First-principles data

Ca-Mg-Sc-In compound CaMgScIn (F-43m), Cd-for-Mg substitution (Cd_{Mg}), 1 out of 8 / DFT-r2SCAN / DOS near EF (about ±0.4 eV): 0.594 states/eV per atom